DFT results

Calculations on Sc$_8$CP$_3$S$_3$ in #166 with DFT (r2SCAN) yield a states at the Fermi level of 0.49 per eV per atom.
Calculations on C26H39Cl2DyN2O4 in C2, No. 5 with r²SCAN+rVV10 yield an electron mass (at 17° from [10−1]) of 40 m_e.
Calculations on RbAgSnTe$_3$ in #11 with r²SCAN+rVV10 yield a volume of 33.9 Å³ per atom.
With DFT (r2SCAN), we obtain for Ti$_6$Pd$_5$Ge in #65 a mean Bader basin volume (Ti) of 10.9 Å³, a mean Bader basin volume (Pd) of 20.3 Å³ and a mean Bader basin volume (Ge) of 19.5 Å³.
With r²SCAN+rVV10, we obtain for BiSb in Pmma a quadrupole coupling size (Sb) of 99.2 MHz and a highest NQR line (Sb) of 29.2 MHz.
Calculations on (NH$_4$)$_2$HPO$_3$·H$_2$O in #14 with r²SCAN+rVV10 yield a hole mass (along a) of 31 m_e and a hole mass (along b) of 36 m_e.
With DFT (r2SCAN), we obtain for La3In in P63/mmc a plasma frequency of 2.79 eV, a rms Fermi velocity of 2.94 ×10⁵ m/s, a resistivity times mean free path of 20.7 ×10⁻¹⁶ Ω m², a lowest plasma frequency of 2.11 eV, a highest plasma frequency of 3.07 eV and a resistivity times mean free path along best axis of 17.4 ×10⁻¹⁶ Ω m².
With r²SCAN+rVV10, we obtain for KNa2P in Pmmn a mean Bader basin volume (K) of 26.1 Å³, a mean Bader basin volume (Na) of 12.2 Å³ and a mean Bader basin volume (P) of 59.4 Å³.
Calculations on Rb$_3$NaBr$_4$ in #65 with r²SCAN+rVV10 shifted to the HSE06 gap yield a refractive index at long wavelengths of 1.62, an electronic permittivity of 2.63, a refractive index at 589 nm of 1.65, a birefringence at long wavelengths of 0.001, a birefringence at 589 nm of 0.002 and a Abbe number of 37.
With DFT (r2SCAN), we obtain for KH$_3$Cl$_4$ in #167 a gap slope with pressure of 224 meV/GPa, a calculated gap slope with log volume of -2.69 eV, a calculated least direct gap slope with log volume of -2.78 eV and a hydrostatic bulk modulus of 12.0 GPa.
With DFT (r2SCAN), we obtain for NaTl$_2$AgF$_6$ in #146 a calculated least direct gap with spin-orbit coupling of 2.18 eV.
Calculations on Fr$_2$Tl$_3$Pb in #15 with DFT (r2SCAN) yield a states at the Fermi level per eV per atom of its element (Tl 6s) of 0.031, a states at the Fermi level per eV per atom of its element (Tl 6p) of 0.49, a states at the Fermi level per eV per atom of its element (Pb 6s) of 0.023 and a states at the Fermi level per eV per atom of its element (Pb 6p) of 0.58.